DFT results

[r²SCAN] UCu2Ge2 in I4/mmm, (100) surface, 4.0 Å film: near-Fermi-level density of states (DOS, window half-width ≈ 0.2 eV) = 0.489 states/eV per atom, spin polarization near the Fermi level = 42.94 %, max. atomic spin moment ms = 2.643 μ_B
[r²SCAN] Pt12HfIn7 in P3m1, far pair: closest separation of the Hf atom pair = 4.464 Å